First-principles data

[PBE, unrelaxed] monoclinic Co2O(PO4) (C2/c): average altermagnetic spin splitting (PBE) = 0.053 eV, largest altermagnetic band splitting calculated with PBE = 0.30 eV, degree of spin polarisation of a current flowing in the optimum direction at the PBE level = 55 %, max. site magmom (PBE) = 2.52 Bohr magnetons
[PBE, unrelaxed] orthorhombic Co2FeInSe4 (I2_12_12_1): average altermagnetic spin splitting (PBE) = 0.050 eV, largest altermagnetic band splitting calculated with PBE = 0.29 eV, degree of spin polarisation of a current flowing in the optimum direction at the PBE level = 15 %, max. site magmom (PBE) = 2.86 Bohr magnetons